Calculated properties

Within r²SCAN+rVV10, HfO₂ (polar orthorhombic, Pca2_1) with Sr on 3.12% of cation sites and O-site vacancies of which 1.56% of O sites are compensating and 3.12% uncompensated (stress-free, one Hf₃₁SrO₆₁ SQS, homogeneous ferroelectric reversal along the tetragonal-mediated path) (remark: not checked against measurements) is found to have a barrier height for polarization switching of 72.3 meV per formula unit, an E_reversed − E_initial (dopants fixed in place) of 42.3 meV per formula unit and a spontaneous polarization Ps (half the switched charge along c) of 48.4 μC/cm². Within HSE06-D3(BJ)//r²SCAN+rVV10 with a CCSD(T) cluster correction, the reaction O-H* + ZnMe2 → O-ZnMe* + CH4 (first ligand exchange) on (101) surface of α-cristobalite SiO₂ with 4.9 Q³ silanols per nm² (cell area 1.63 nm²) (remark: r2SCAN+rVV10 missed its lab check on barriers) is found to have a transition-state energy above the adsorbed reactants of 0.66 eV, an E(TS) − E(separated reactants) of 0.05 eV, a reverse barrier from the adsorbed products of 1.63 eV and an effective barrier with desorption included (largest climb from any state to a later one along the reaction path) of 0.66 eV. N₂ adsorbed on GaN(0001) with OH on 3/4 of the top Ga atoms and H₂O on the remaining 1/4 (molecularly adsorbed at 0.95 per nm²) was studied in rev-vdW-DF2//r²SCAN+rVV10 (remark: not checked against measurements; the slab has an unscreened polarization field; the surface is metastable, as it has a lower form), where its Ead (negative values indicate attraction to the surface) equals -0.11 eV. a single Cr adatom on the Au(100) surface was studied in transition-state theory on RPBE with r²SCAN+rVV10's prefactor (remark: the same calculation in r2SCAN+rVV10 missed its lab check on barriers; the prefactor is assumed, and may be tenfold off), where its per-path rate constant for adatom exchange with a surface atom at 25 °C equals 1.1e+10 s⁻¹, its per-path rate constant for adatom exchange with a surface atom at 100 °C equals 3.7e+10 s⁻¹ and its per-path rate constant for adatom exchange with a surface atom at 250 °C equals 1.4e+11 s⁻¹. Within r²SCAN with HSE06 band edges, a chlorine atom occupying a phosphorus lattice site in ordered Ga₀.₂₅Al₀.₇₅P [P-43m, No. 215] (ordered alloy, chemical potentials referenced to the elemental phases) (remark: not checked against measurements) is found to have an energy of defect formation with the Fermi level at the gap centre of 0.73 eV and an energetically most favorable charge state, Fermi level halfway between VBM and CBM of 2 e. A Zn atom (bonded to 1 N at 1.88 Å and 2 O at 1.96 to 2.11 Å; bonded to the added N; 2.8 Å into the amorphous InGaZn4O7 from the interface) at an O vacancy with added N (charge -1; 2.1 Å into the amorphous InGaZn4O7 from the interface) in a stack of amorphous Al₂O₃/amorphous InGaZn₄O₇ heterostructure was studied in r²SCAN ΔSCF on HSE06 geometries (remark: atoms' shifts narrowly missed their lab check; one small model of the interface), where its zinc 2p binding energy minus its average over the interior of the amorphous InGaZn₄O₇ lacking the defect equals -0.42 eV. rock salt AlN with As on 4.17% of the anion sites (Al₄₈N₄₆As₂ cell at its equilibrium lattice parameters) was studied in r²SCAN+rVV10 (remark: this method missed its lab check), where its relative energy with respect to the wurtzite phase equals 430.9 meV per formula unit. one Pb atom on a free-standing trigonal-prismatic (1H) WSe₂ monolayer with two adjacent Se top-bottom pairs missing was studied in r²SCAN+rVV10 (remark: not checked against measurements; leaving the opening costs more), where its penetration barrier through the sheet from the landing site equals 2.27 eV. Within CCSD(T)//ωB97X-D3(BJ), the gas-phase dissociative ionization e⁻ + SeMe(NHtBu) → Se(NHtBu) + CH3⁺ + 2 e⁻ (remark: not checked against measurements) is found to have a thermodynamic threshold energy at 0 K of 12.10 eV. the gas-phase protolysis Ta(CH3O)4(NH2) + NH3 → Ta(CH3O)3(NH2)2 + CH3OH was studied in ωB97X-D3(BJ), where its activation entropy at 298 K and 1 bar relative to the separated reactants on the singlet surface equals -168.8 J/(mol K) and its ΔZPE‡ (singlet, relative to separated reactants) equals -0.6 kJ mol⁻¹. Within PBEsol on HSE06 geometries, the fluorine-barium pair (F_O–Ba_Hf) in monoclinic hafnia (charge 0, spin 1/2, on the O site with 3 Hf at a mean 2.08 Å, about C1 symmetry, nucleus: Hf with 7 O at 1.98 to 2.36 Å, 2.27 Å from the atom with the most spin) (remark: this charge is never the stable one) is found to have a ∫(ρ↑ − ρ↓) dV over the atom's Voronoi cell of -0.009 electrons. Within LAK on r²SCAN geometries, a Ga atom (bonded to 4 O; 2.96 Å from the defect) at an O vacancy (charge +2; the missing O was bonded to 2 Ga and 1 Zn; nearest metals Ga at 1.6 Å, Ga at 2.4 Å, Zn at 2.7 Å, Ga at 3.0 Å and Ga at 3.5 Å) in amorphous In-Ga-Zn oxide (In:Ga:Zn = 1:4:1) (remark: such values missed their lab check; a learned potential made the glass; includes a lasting rearrangement of the glass) is found to have a C_Q(⁷¹Ga) of -12.1 MHz.